Q: What does r²SCAN give for Pd at infinite dilution in hexagonal TaSi2 (remark: it replaces Si; with a chemical potential of -0.22 eV for the replaced atom)?
A: The heat of solution from its element is 0.57 eV.

Task: estimate the r²SCAN result for a (10-14)-oriented Ba2NF surface in R-3m (terminated by Ba over NF, from the bulk band edges).
Answer: ionization energy 2.08 eV